## AgNOF6 [R3]
r2SCAN+D4 results
density ρ: 3.61 g cm⁻³

## YBi$_{2}$Se$_{4}$Cl [C2/m]
r2SCAN+rVV10 results
density ρ: 6.54 g cm⁻³
ΔE vs. competing phases: 85 meV atom⁻¹
energy of cohesion: 3.79 eV per atom

## L21 Cu$_{2}$HfAl
DFT-r2SCAN results
density ρ: 9.45 g cm⁻³
DOS(E$_{F}$): 0.29 per eV per atom

## MgSi$_{2}$B$_{12}$ [Pnma]
r2SCAN+rVV10 results
density ρ: 2.49 g cm⁻³
ΔE vs. competing phases: -26 meV atom⁻¹
energy of cohesion: 5.94 eV per atom

## Ga$_{2}$(CN$_{2}$)$_{3}$ [R$\bar{3}$c]
DFT-r2SCAN results
density ρ: 3.43 g cm⁻³
ΔE vs. competing phases: 171 meV atom⁻¹
energy of cohesion: 5.26 eV per atom

## Ti$_{3}$NbAu$_{2}$C$_{2}$ [P3m1]
DFT-r2SCAN results
density ρ: 9.62 g cm⁻³
ΔE vs. competing phases: 35 meV atom⁻¹
energy of cohesion: 5.99 eV per atom
DOS(E$_{F}$): 0.71 per eV per atom

## Nd$_{2}$SbTe$_{3}$ [Pccm]
r2SCAN+rVV10 results
density ρ: 7.28 g cm⁻³
ΔE vs. competing phases: 6 meV atom⁻¹
DOS(E$_{F}$): 0.14 per eV per atom

## TaNbO4Cl2 [P21/m]
r2SCAN+rVV10 results
density ρ: 5.38 g cm⁻³
ΔE vs. competing phases: 20 meV atom⁻¹
energy of cohesion: 6.24 eV per atom